DFT results

germanium(II) sulfide (P63mc) by r2SCAN → formation energy -0.20 eV per atom; vs experiment: GeS (orthorhombic, Pnma): formation enthalpy = -69 kJ/mol
YAl4B (P6/mmm) by r2SCAN → formation energy -0.18 eV per atom